Computed values

r2SCAN run on ZrNbGe (P4/nmm) finished: nearest-neighbour Nb–Nb distance = 2.72 Å, closest Nb–Ge contact distance = 2.77 Å, closest Zr–Ge contact distance = 2.83 Å
r2SCAN run on cubic perovskite YRh₃B finished: closest Rh–B contact distance = 2.09 Å, closest Y–Rh contact distance = 2.95 Å
r2SCAN run on dinickel germanide (P6₃/mmc) finished: closest Ni–Ge contact distance = 2.30 Å, nearest-neighbour Ni–Ni distance = 2.52 Å
r2SCAN+U run on CeU₃O₈ (Cmmm) finished: closest U–O contact distance = 2.28 Å, closest Ce–O contact distance = 2.44 Å
r2SCAN+rVV10 run on C₈H₁₂NO₅PS₂ (P2₁/m) finished: closest P–S contact distance = 1.92 Å
r2SCAN run on Ba₃Cu₂Al₉ (Immm) finished: closest Cu–Al contact distance = 2.54 Å, nearest-neighbour Al–Al distance = 2.68 Å, closest Ba–Al contact distance = 3.40 Å, nearest-neighbour Ba–Ba distance = 3.68 Å
r2SCAN+U run on FeIn₂TeO₈ (Cmmm) finished: closest Fe–O contact distance = 1.83 Å, closest Te–O contact distance = 1.90 Å, closest In–O contact distance = 2.11 Å
r2SCAN+rVV10 run on InGaTeSe (P3m1) finished: closest Ga–Se contact distance = 2.56 Å, closest In–Ga contact distance = 2.60 Å, closest In–Te contact distance = 2.78 Å
r2SCAN+rVV10 run on Ba₅OSe₄ (I4) finished: closest Ba–O contact distance = 2.51 Å, closest Ba–Se contact distance = 3.20 Å
r2SCAN run on Li₄Al₃Ge₃O₁₂I (P4̄3n) finished: closest Al–O contact distance = 1.75 Å, closest Ge–O contact distance = 1.75 Å, closest Li–O contact distance = 2.00 Å, closest Li–I contact distance = 2.87 Å
r2SCAN+rVV10 run on CuSI (C2/m) finished: nearest-neighbour S–S distance = 2.02 Å, closest Cu–S contact distance = 2.34 Å, closest Cu–I contact distance = 2.62 Å
r2SCAN+rVV10 run on Cs₄RbBr₅ (Immm) finished: closest Rb–Br contact distance = 3.45 Å, closest Cs–Br contact distance = 3.57 Å
r2SCAN+rVV10 run on K2PaUSe4 (P2/m) finished: closest Pa–Se contact distance = 2.91 Å, closest U–Se contact distance = 2.95 Å, closest K–Se contact distance = 3.25 Å
r2SCAN run on BaMg₁₃ (Fm3̄c) finished: nearest-neighbour Mg–Mg distance = 3.04 Å, closest Ba–Mg contact distance = 4.17 Å
r2SCAN run on Sr₆PdAu₅ (Cmmm) finished: closest Sr–Au contact distance = 3.25 Å, closest Sr–Pd contact distance = 3.26 Å
r2SCAN run on CsAuSiH₆ (P1) finished: closest Si–H contact distance = 1.47 Å, closest Au–H contact distance = 1.64 Å, closest Cs–H contact distance = 2.88 Å